Simulation summary

| formula | case | functional | remark | log₁₀ of the forward reaction rate (s⁻¹) including zero-point energy at 125 °C | log₁₀ of the forward reaction rate (s⁻¹) including zero-point energy at 400 °C | base-10 logarithm of the reverse rate constant (s⁻¹) including zero-point energy at 125 °C | base-10 logarithm of the reverse rate constant (s⁻¹) including zero-point energy at 400 °C |
|---|---|---|---|---|---|---|---|
| near-interface Si dangling bond with three C neighbours in SiO2 on the polar 4H-SiC surfaces | 0.8 Å into the 4H-SiC from interface 1, the Si face, (0001), of 4H-SiC against SiO2, total charge 0, reaction: Si• + HF → Si-F + H | r2SCAN + transition-state theory with a kT/h prefactor | one path at one site in one model; the released atom ends up bonded, not free; more than one step, with one saddle converged; not checked against measurements | 0.7 | 5.9 | -22.6 | -7.9 |
| Si dangling bond bonded to two Si atoms and one Ge atom near the SiO2/strained Si0.75Ge0.25(110) interface, Si0.75Ge0.25 at the in-plane lattice constant of Si | 0.8 Å into the Si0.75Ge0.25 from interface 2, total charge 0, reaction: Si• + H2 → Si-H + H | HISS + transition-state theory with a kT/h prefactor | one path at one site in one model; the released atom ends up bonded, not free; the same calculation in HSE06 missed its lab check | -0.6 | 5.1 | 8.9 | 10.8 |
| threefold-coordinated Si with two O and one Si neighbours and an unpaired dangling bond, near the SiO2/Si(001) interface (model 2) | 0.9 Å into the amorphous SiO2 from interface 1, total charge 0, reaction: Si-H → bare Si + H in a nearby bond | RPBE + transition-state theory with a kT/h prefactor | one path at one site in one model; more than one step, with one saddle converged; the same calculation in HSE06 missed its lab check | -22.7 | -7.9 | 9.1 | 10.9 |